Simulation summary

Ti$_3$Se in Cmcm, (010) facet, 4.7 Å film by DFT (r2SCAN) => specific surface energy 1.99 J/m²
Mg$_2$Ir$_3$Sb in P-3m1, (10-10) facet, 7.7 Å film by r2SCAN+SOC (remark: doubtful: it includes the strain energy of another functional's geometry) => specific surface energy 1.70 J/m²
CaIr$_2$SiGe in P4/nmm, (100) facet, 8.3 Å film by DFT-PBEsol => specific surface energy 1.47 J/m²
TaReSi in P-62m, (10-10) facet, 17.8 Å film by DFT-PBEsol => specific surface energy 2.79 J/m²